Simulation summary

orthorhombic HfO₂ (Pca2₁), interstitial Al atom, at the energy minimum of the migration path by r²SCAN (remark: energies and stresses disagree on it; not checked against measurements) → relaxation volume in charge state +1 with the Fermi level at the valence band maximum 11.1 Å^3, Ω_rel for q = +1 with E_F at the conduction-band minimum 12.9 Å^3